Compound	Case	Functional	Transition-state interatomic distance of the Cl–H bond made in the reaction [angstrom]	TS bond length of the Ge–H bond that is cleaved [angstrom]	TS bond length of the Ge–Cl bond that is cleaved [angstrom]	Lower bound on the imaginary frequency of the transition state [1/cm]
otherwise clean Si(001)-2×1, with its top two layers of Ge	reaction Cl* + H* → HCl(g) (recombinative desorption) at the two atoms of one dimer (Ge-Cl and Ge-H), slab model with a 2.36 nm² lateral cell	r2SCAN+rVV10	1.47	1.98	2.57	266